{"formula": "TiN", "sg": "Fm-3m", "case": "ordered alloy with C on 1 of 8 N sites, neutral Ti8N7C cell of symmetry Fm-3m, in tension along [100], other stresses relaxed", "xc": "r2SCAN meta-GGA", "deformation energy ΔE at 1% strain in tension [meV/atom]": 1.7, "deformation energy ΔE at 2.5% strain in tension [meV/atom]": 9.5, "deformation energy ΔE at 5% strain in tension [meV/atom]": 33.8, "deformation energy ΔE at 7.5% strain in tension [meV/atom]": 68.1, "deformation energy ΔE at 10% strain in tension [meV/atom]": 109.0, "deformation energy ΔE at 12.5% strain in tension [meV/atom]": 153.0}
{"formula": "wurtzite AlN", "sg": "P63mc", "case": "Ti on Al's site next to Y on Al's site, charge -1, spin 1, about Cs symmetry, nucleus: Y with 5 N at 2.12 to 2.80 Å, part of the defect, 3.11 Å from the atom with the most spin", "xc": "r²SCAN on HSE06 geometries", "spin-up minus spin-down electron count in the atom's Voronoi cell [electrons]": 0.069}
{"formula": "MgF2(110)", "case": "reaction Mg* + 2 F* + 2 PEt3(g) → Mg vacancy + MgF2(PEt3)2(g) at a top Mg atom (originally bonded to 5 F), 1.58 nm² cell", "xc": "rev-vdW-DF2//r²SCAN+rVV10", "remark": "not checked against measurements", "overall reaction energy, normalized per atom removed [eV]": 3.47}
{"formula": "OH-terminated m-HfO2(-111) (terminal OH: 2.3 nm⁻², bridging OH: 2.3 nm⁻²)", "case": "surface Hf atom (bonded to 6 O, and to Cl of the adsorbate; 1.5 Å below the adsorbate-free surface's top heavy atom) beside intact adsorbed SiH3Cl, coverage 0.76 per nm²", "xc": "r²SCAN on r²SCAN+rVV10 geometries", "remark": "partly dissociated, with a bond stretched by over 18%; at best metastable, as a reacted form is lower", "Q_Bader of Hf (ground state) [e]": 2.63, "Hf Bader charge (core-hole state, incl. hole charge) [e]": 2.75}
{"formula": "α-aluminum oxide", "sg": "R-3c", "case": "substitutional chlorine on the oxygen site complexed with substitutional germanium on the aluminum site (Cl(O)–Ge(Al)), charge -1, spin 1/2, about C1 symmetry, nucleus: Al with 5 O at 1.80 to 1.99 Å and 1 Cl at 2.12 Å, 4.4 Å from the atom with the most spin", "xc": "DD-PBE0 on HSE06 geometries", "²⁷Al quadrupolar coupling constant [MHz]": -4.88, "spin-up minus spin-down electron count in the atom's Voronoi cell [electrons]": 0.007}
{"formula": "bare Ta(110) facet", "case": "reaction AlMe3 → AlMe2* + Me* (dissociative adsorption), 1.23 nm² cell", "xc": "RPBE//r²SCAN+rVV10", "remark": "r2SCAN+rVV10 missed its lab check on barriers; a barrierless path may exist; a lower path may exist", "activation barrier relative to the adsorbed state [eV]": 0.29, "ETS relative to separated reactants [eV]": -0.49, "reverse reaction barrier [eV]": 0.84}
{"formula": "vitreous TiSi2O6", "case": "reaction Si-O + NH3 → Si-NH2 + H-O of one molecule with one Si-O bond, at one 1.61 Å bond picked for a low product, with the attacked Si bonded to 4 O, and the leaving O to 1 Si and 1 Ti at an angle of 159° to the bond", "xc": "transition-state theory on r²SCAN+rVV10", "remark": "not checked against measurements; a learned potential made the glass; other bonds change too; the highest of 3 saddles; rough, as the saddle's unstable mode wasn't resolved; no tunnelling or back reaction", "log10 of the attempt frequency in s⁻¹ at 25 °C, including the zero-point energy factor": 14.5, "log10 of the attempt frequency in s⁻¹ at 400 °C, including the zero-point energy factor": 13.5, "log10 of the attempt frequency in s⁻¹ at 900 °C, including the zero-point energy factor": 13.2}
{"formula": "GaN(0001) with an overlayer of HfO2", "case": "N atom (bonded to 1 O at 1.48 Å and 3 Ga at 1.95 to 1.99 Å; 0.0 Å from the defect's centre; 0.9 Å into the GaN from the interface at the N face (000-1) of GaN) at an N dangling bond (backed by three Ga) (charge +1; 0.9 Å into the GaN from the interface at the N face (000-1) of GaN) in a stack", "xc": "r²SCAN ΔSCF on HSE06 geometries", "remark": "atoms' shifts narrowly missed their lab check; one small model of the interface; the defect has rebonded away from its first site", "N 1s BE shift vs. the same atom without the defect [eV]": 1.35}
{"formula": "α-quartz silica", "sg": "P3_221", "case": "substitutional boron on the silicon site complexed with sodium in an interstitial position (B(Si)–Na(i)), charge -1, spin 1/2, about C1 symmetry, nucleus: O with 2 Si at 1.60 to 1.66 Å, 1.66 Å from the atom with the most spin", "xc": "r²SCAN on HSE06 geometries", "remark": "this charge is never the stable one", "quadrupolar coupling constant χ of oxygen-17 [MHz]": -5.50, "spin-up minus spin-down electron count in the atom's Voronoi cell [electrons]": 0.025}
{"formula": "monolayer boron phosphide on a polar monolayer of CuInP2Se6", "case": "2×2 on 1×1 cells, the polar layer strained to fit, the polar layer's dipole away from boron phosphide, which lies on its side without the Cu", "xc": "optB86b-vdW", "remark": "not checked against measurements", "valence band offset (boron phosphide's edge minus the polar layer's) [eV]": 0.386, "valence band edge of boron phosphide relative to the vacuum below the polar layer [eV]": -5.107, "conduction band offset (boron phosphide's edge minus the polar layer's) [eV]": 0.432, "conduction band edge of boron phosphide relative to the vacuum below the polar layer [eV]": -4.169}
{"formula": "breaking of the Sn-O bond by aqueous F⁻ in tin silicate modeled as the cluster Sn(OH)3-OSi(OH)3", "case": "3 further explicit waters, etchant at 1 mol/L, a path on which the metal first binds the new group", "xc": "LC-ωPBE-D3(BJ)/SMD//B3LYP-D4", "remark": "this method missed its lab check; the metal has fewer neighbors than in many solids, so may react far more easily than its film; the metal may hold too few waters; ωB97M-V's barriers on metals are below measured ones; forms with a further bridge, which can be much lower, were left out", "Δ‡G at 25 °C (greatest increase from the reactants or any preceding local minimum) [kJ/mol]": 43.1, "common logarithm of the transition-state theory (TST) rate per bond per second in 1 molar etchant at 25 °C": 5.2}
{"formula": "Mg solute at the Ru(0001)∥bcc-Ta(110) CSL interface", "case": "one solute atom per 0.76 nm², matched at 6:5 surface cells, rotated by 19.5°, Ta strained by 0.2% and -1.8%", "xc": "RPBE", "remark": "the same calculation in r2SCAN missed its lab check; an idealized interface, with no sites tried inside the Ta; the conductor would break within itself first", "effect of solute on work of separation, per solute atom, Rice-Wang (positive = cohesion-enhancing, negative = embrittling), Ru-side fracture surface carrying the solute [eV]": -1.22}
{"formula": "O DB (two Hf backbonds) + H near the a-HfO2/ML-MoS2 interface", "case": "1.2 Å into the amorphous HfO2 from interface 2", "xc": "HSE06+D3(BJ)", "remark": "one site in one model; the defect moves or rebonds away from this site; a lower structure may be missing; not checked against measurements", "binding energy (positive if bound) relative to interstitial H 5.4 Å into the amorphous HfO2 (Fermi level at the VBM of monolayer MoS2) [eV]": -0.77}
{"formula": "hydroxylated hexagonal La2O3(0001), with 10.0 OH per nm²", "case": "C atom (in C9H24HfN3; bonded to 3 H and N; one of 3 alike) of the adsorbed product of the step O-H* + Hf(NEtMe)4 → O-Hf(NEtMe)3* + HNEtMe, coverage 0.83 per nm²", "xc": "r²SCAN ΔSCF on r²SCAN+rVV10 geometries", "remark": "its lab check passed, but had no case like this; one of several forms of this termination; the surface is metastable, as it has a lower form; the product may have lower forms; a little less sure, as it converged slowly", "binding energy Eb of the carbon 1s level with respect to the vacuum level of the surface without adsorbates (calibrated to one measured line) [eV]": 289.33}
{"formula": "the product complex of the gas-phase ligand exchange ReF6 + Al(CH3)2Cl → ReClF5 + Al(CH3)2F", "case": "doublet", "xc": "ωB97X-D3(BJ)", "entropy minus the summed entropies of the isolated reactants, all at 1 bar and 298 K [J/(mol K)]": -186.4, "additional inter-reactant F–Al bond distance [angstrom]": 1.83, "Mayer bond index of the additional F–Al bond joining the two reactants": 0.54, "Hirshfeld partial charge summed over the first reactant's atoms [e]": -0.11, "net spin population on the first reactant fragment": 0.90}
{"formula": "the reaction CHCCHCHCHCCH* + O* → CHCCHCHCHCC* + OH* on Rh(100)", "xc": "rev-vdW-DF2", "remark": "not checked against measurements", "energy of reaction with all species adsorbed separately [eV]": 0.21}
{"formula": "shorted ferroelectric capacitor with P4mm PbZr0.5Ti0.5O3(001) meeting the terminal Co plane of CoAl(001) at both interfaces", "case": "17 cation planes thick, ending in (Zr,Ti)O2, ordered alloy, CsCl-type CoAl strained to fit the film, abrupt single-domain model, at the interface that the polarization points away from", "xc": "r²SCAN+rVV10", "remark": "not checked against measurements", "surface density of contacts between the film's Ti and the electrode's Co [per nm²]": 12.6, "min. contact length (film Ti to electrode Co) [angstrom]": 2.97, "average length of interfacial contacts between Ti atoms of the film and Co atoms of the electrode [angstrom]": 2.97, "surface density of contacts between the film's Zr and the electrode's Al [per nm²]": 3.1, "min. contact length (film Zr to electrode Al) [angstrom]": 3.42, "average length of interfacial contacts between Zr atoms of the film and Al atoms of the electrode [angstrom]": 3.42}
{"formula": "amorphous In-Ga-O with In:Ga = 2:1", "case": "12 non-hydroxyl O atoms (those within 4 Å of the defect) at interstitial H (charge -1; as a hydroxyl; nearest metals In at 2.4 Å, In at 2.5 Å, In at 2.5 Å, In at 2.6 Å and Ga at 3.0 Å)", "xc": "r2SCAN meta-GGA", "remark": "not checked against measurements; a learned potential made the glass; metals trap two of the electrons, and in HSE06 such forms are almost never as stable as charge +1; includes a lasting rearrangement of the glass; without the cell's charged background, about 0.2 eV higher per unit of positive charge", "mean initial-state O 1s core-level shift (CLS) in binding energy vs. the same atoms without the defect [eV]": -0.03}
{"formula": "diamond(111), with one H on each top C atom", "case": "band of the C-H stretch of CH bonded to three C (the higher in wavenumber of 2 such; 3 modes per cell) at the reacting site after the step C-H* + Hf(NMe2)4 → C-Hf(NMe2)3* + HNMe2, 0.9 nm² cell", "xc": "r²SCAN+rVV10", "remark": "not checked against measurements; the product may have lower forms", "infrared intensity per cell for polarization perpendicular to the surface [km/mol]": 11}
{"formula": "Cu2O", "sg": "Pn-3m", "case": "Na on Cu's site next to Na on Cu's site, charge 0", "xc": "r2SCAN meta-GGA", "remark": "such values missed their lab check, which had only other elements", "Cu 2p ΔBE (initial state, defective minus perfect crystal, 2-atom average at 2.9 Å from the defect center) [eV]": -0.03, "ΔEB(Cu 2p) w.r.t. perfect bulk (initial-state approx., 1 atom, 3.0 Å from defect center) [eV]": -0.09, "ΔEB(Cu 2p) w.r.t. perfect bulk (initial-state approx., 1 atom, 3.5 Å from defect center) [eV]": 0.00, "ΔEB(Cu 2p) w.r.t. perfect bulk (initial-state approx., 1 atom, 3.6 Å from defect center) [eV]": 0.01, "ΔEB(Cu 2p) w.r.t. perfect bulk (initial-state approx., 1 atom, 3.7 Å from defect center) [eV]": -0.01, "ΔEB(Cu 2p) w.r.t. perfect bulk (initial-state approx., 1 atom, 3.8 Å from defect center) [eV]": -0.02}
{"formula": "single Sb adatom on 4H-SiC(0001), with one H on each top Si atom", "case": "unreacted with the surface", "xc": "r²SCAN+rVV10", "remark": "this method missed its lab check; rests on an intact structure that is metastable against reacting with the surface", "adsorption energy relative to the isolated gas-phase atom (positive = exothermic) [eV]": 0.14}
{"formula": "one P atom on suspended h-BN monolayer with 6 O atoms substituted at the rim of a four-atom vacancy made of one N and its three neighbours", "xc": "transition-state theory on rev-vdW-DF2 on r²SCAN+rVV10 geometries", "remark": "not checked against measurements; the atom probably desorbs more easily than it passes; assumes that the spin changes freely; rough, by a factor of ten or more; no tunnelling", "log₁₀(k/s⁻¹) for through-sheet barrier crossing from the landing site at 25 °C": -19.9, "log₁₀(k/s⁻¹) for through-sheet barrier crossing from the landing site at 400 °C": -2.7}
{"formula": "bare (111)-oriented platinum surface", "case": "surface Pt atom (bonded to 9 Pt, and to C of the adsorbate; 0.2 Å above the adsorbate-free surface's top heavy atom; one of 2 alike) beside reacted InMe3 (split into CH3In (on Pt) and 2 × CH3 (on Pt)), coverage 0.94 per nm²", "xc": "PBEsol ΔSCF on r²SCAN+rVV10 geometries", "remark": "its lab check passed, but had no case like this; other products may be lower", "Pt 4f7/2 binding energy (referenced to the Fermi level, calibrated to one measured line) [eV]": 71.41, "binding energy offset of the platinum 4f7/2 photoemission peak from the substrate's own peak [eV]": 0.35}
{"formula": "otherwise clean GaAs(110) surface", "case": "reaction Ga(C2H5)2* → GaC2H5* + H* + C2H4(g) (β-hydride elimination; the group's β H atom goes to a surface Ga atom that is three or more bonds from its site) at two bonded surface atoms (Ga-H and As-Ga(C2H5)2), 1.35 nm² cell", "xc": "r²SCAN+rVV10", "transition-state Bader charge of the reacting H atom [e]": -0.34}